1. ZrNH(110) (F$\bar{4}$3m), film 3.5 angstroms in thickness: r2SCAN+SOC (remark: doubtful: it includes the strain energy of another functional's geometry) surface energy 1.22 J/m2
2. Sn$_2$Au$_3$Sr(110) (C2/m), film 9.2 angstroms in thickness: vdW-DF3-opt1 density of states within about 0.2 eV of the Fermi level 0.349 states/eV per atom
3. K2NiF4-type Ca$_2$SiO$_4$(100), film 3.6 angstroms in thickness: HSEsol ionization energy 5.37 eV
4. Rb3KZn2Ge2 (No. 6), Sr-for-Rb substitution (site 3 of 3), substitution level 1/12: r2SCAN (remark: doubtful) net spin moment of the cell 0.254 μB, largest spin moment on one atom 0.016 μB